First-principles data

gaseous TiCl3(NH2), name: amidotrichlorotitanium by binary-encounter-Bethe (BEB) theory on Hartree-Fock orbitals with an ωB97M-V threshold (remark: not checked against measurements; Hartree-Fock's electronic state may differ from DFT's) → k_ion (Maxwellian electrons, kBT = 2 eV) 2e-16 m³/s, k_ion (Maxwellian electrons, kBT = 3 eV) 2.1e-15 m³/s, k_ion (Maxwellian electrons, kBT = 5 eV) 1.6e-14 m³/s, k_ion (Maxwellian electrons, kBT = 10 eV) 9.4e-14 m³/s
dissociation of adsorbed CH2C(C)CC(CH)CH2 into adsorbed CH2C(C)CC(CH)CH and H on Ru(10-15) by rev-vdW-DF2 (remark: not checked against measurements) → reaction energy at infinite separation of the adsorbed species 0.44 eV